compound & symmetry & method & calculated band gap Eg [eV] & experiment \\
\hline
InAlN2 & R-3m & HSE06@PBE & 2.72 & Al0.5In0.5N (alloy, wurtzite, P63mc): optical gap = 2.56 eV (film, sputtered on sapphire, degenerate n-type 10^20-10^21 cm-3, Burstein-Moss shifted) \\